Calculated properties

cubic SrF2 (111) (Fm-3m), 10.0 Å film
functional: WC
surface energy σ: 0.44 J/m^2
lab value: surface energy 0.42 J/m² (single crystal, (111) face, cleavage)

hexagonal LaPd2Zn (10-10) (P6_3/mmc), 3.8 Å film
functional: DFT-PBEsol
surface energy σ: 1.52 J/m^2

monoclinic ordered Hf0.5Ti0.5S2 (010) (Pc), 6.2 Å film
functional: DFT-r2SCAN
surface energy σ: 0.25 J/m^2

monoclinic CaYAgGe (100) (C2/m), 11.0 Å film
functional: rev-vdW-DF2
remark: doubtful: it includes the strain energy of another functional's geometry
surface energy σ: 0.79 J/m^2

cassiterite (SnO2), (101) facet, 10.8 Å film
functional: SevenNet-l3i5 (machine-learned potential)
surface energy σ: 1.40 J/m^2

theta-Al2O3 (C2/m), (001) surface, 10.9 Å film
functional: MACE-MPA-0+D3(BJ) (machine-learned potential)
surface energy σ: 1.74 J/m^2
lab value: Al2O3 (phase not stated): mean surface energy 0.9 J/m²

tetragonal LiCuO (110) (I4/mmm), 12.0 Å film
functional: PBE+D3
remark: doubtful: it includes the strain energy of another functional's geometry
surface energy σ: 0.75 J/m^2

rhombohedral ordered ZnS0.5Te0.5 (11-20) (R3m), 6.1 Å film
functional: DFT-PBE
remark: doubtful: it includes the strain energy of another functional's geometry
surface energy σ: 0.28 J/m^2

trigonal GaAlInP3 (11-20) (P3m1), 5.9 Å film
functional: DFT-PBEsol
surface energy σ: 0.86 J/m^2

Ni (Fm-3m), (111) surface, 8.0 Å film
functional: DFT (LDA)
remark: doubtful: it includes the strain energy of another functional's geometry
surface energy σ: 2.61 J/m^2
lab value: Ni (Fm-3m): mean surface energy 1.9 J/m²

monoclinic NiWO4 (001) (P2/c), 4.9 Å film
functional: DFT-PBEsol
surface energy σ: 1.20 J/m^2

rhombohedral ordered ZnS0.5Se0.5 (11-20) (R3m), 7.8 Å film
functional: DFT-PBEsol
surface energy σ: 0.43 J/m^2

Cu3Au-type ZrIr3 (111), 13.8 Å film
functional: DFT-PBEsol
remark: doubtful: it includes the strain energy of another functional's geometry
surface energy σ: 2.71 J/m^2

TaNbC2 (P-6m2), (11-20) surface, 6.0 Å film
functional: SevenNet-0 (machine-learned potential)
surface energy σ: 2.40 J/m^2

CoTe (P63/mmc), (11-20) surface, 7.9 Å film
functional: PET-OMat-S (machine-learned potential)
surface energy σ: 0.56 J/m^2

orthorhombic CoPdNiSi6 (100) (Imm2), 3.8 Å film
functional: DFT-r2SCAN
surface energy σ: 1.37 J/m^2

rhombohedral ordered Cd0.2Zn0.8S0.8Te0.2 (11-20) (R3m), 6.0 Å film
functional: DFT-PBE
surface energy σ: 0.28 J/m^2

rutile VO2 (P42/mnm), (100) surface, 11.3 Å film
functional: PET-OMat-S (machine-learned potential)
surface energy σ: 1.02 J/m^2

orthorhombic ordered Sn0.5Ge0.5O2 (010) (Cmmm), 9.8 Å film
functional: SevenNet-0 (machine-learned potential)
surface energy σ: 0.98 J/m^2

tetragonal TiTaRu2 (110) (P4/mmm), 6.6 Å film
functional: DFT-PBE
surface energy σ: 2.30 J/m^2

AlBAsSb (R3m), (11-20) surface, 7.8 Å film
functional: PET-MAD-S 1.6+D3(BJ) (machine-learned potential)
surface energy σ: 1.04 J/m^2

monoclinic Al2Cu (001) (P2/m), 13.2 Å film
functional: DFT-r2SCAN
remark: doubtful: it includes the strain energy of another functional's geometry
surface energy σ: 0.98 J/m^2

insizwaite (PtBi2), (001) facet, 13.7 Å film
functional: PET-OMat-S (machine-learned potential)
surface energy σ: 0.39 J/m^2

rhombohedral LiBiO3 (11-20) (R-3c), 5.5 Å film
functional: PET-MAD-S 1.6 (machine-learned potential)
surface energy σ: 1.11 J/m^2

tetragonal TlGaSe2 (100) (I4/mcm), 15.6 Å film
functional: DFT-PBEsol
remark: doubtful: it includes the strain energy of another functional's geometry
surface energy σ: 0.25 J/m^2

gamma-TiAl (110), 6.0 Å film
functional: DFT (LDA)
remark: doubtful: it includes the strain energy of another functional's geometry
surface energy σ: 1.97 J/m^2

trigonal MgCd2SeTe2 (11-20) (P3m1), 4.5 Å film
functional: PBEsol+D3
remark: doubtful: it includes the strain energy of another functional's geometry
surface energy σ: 0.46 J/m^2

trigonal CdZn2SeTe2 (11-20) (P3m1), 8.5 Å film
functional: DFT-PBEsol
surface energy σ: 0.24 J/m^2

trigonal La2Pd4CdPb (10-10) (P-3m1), 8.1 Å film
functional: revPBE
remark: doubtful: it includes the strain energy of another functional's geometry
surface energy σ: 1.03 J/m^2

orthorhombic Bi2Se3 (001), 22.9 Å film
functional: LAK
remark: doubtful: it includes the strain energy of another functional's geometry
surface energy σ: 0.24 J/m^2

MgSnBi2 (R3m), (11-20) surface, 9.7 Å film
functional: DFT-PBE
surface energy σ: 0.29 J/m^2

Fe4Ni (I4/mmm), (001) surface, 21.3 Å film
functional: revPBE
remark: doubtful: it includes the strain energy of another functional's geometry
surface energy σ: 2.57 J/m^2